Computed values

PBE run on In2GaP3 (Cm) finished: atomic volume = 24.5 Å³ per atom
PBE run on TiTaSiGe (Pmmn), +1.2% (100) biaxial strain finished: atomic volume = 16.1 Å³ per atom
PET-MAD-S 1.6 (machine-learned potential) run on ordered In0.5Ga0.5As (P3m1) finished: atomic volume = 25.7 Å³ per atom
r²SCAN+rVV10 run on ordered Si0.5Ge0.5 (P63/mmc) finished: atomic volume = 17.7 Å³ per atom